InGaZnO₄ in a low-density amorphous state at 4.75 g/cm³, O atom (of a hydroxyl; neighbours Ga at 1.92 Å (which has 4 O), In at 2.15 Å (5 O); H at 0.973 Å; 0.97 Å from the defect) at interstitial H (charge +1; as a hydroxyl; nearest metals Ga at 2.6 Å, In at 2.8 Å, Ga at 2.9 Å, Zn at 3.0 Å and Zn at 3.4 Å), 1 eV broadening, energies calibrated against the measured ZnO peak by LAK with a full core hole on r²SCAN geometries (remark: such values missed their lab check; a learned potential made the glass) => onset of the O K-edge absorption (where the cross-section reaches 0.25 Mb) 534.00 eV, centroid of the O K-edge absorption (over 528 to 548 eV) 539.24 eV, peak energy of the O K-edge absorption (1st of 2 peaks) 536.6 eV, peak energy of the O K-edge absorption (2nd of 2 peaks) 544.5 eV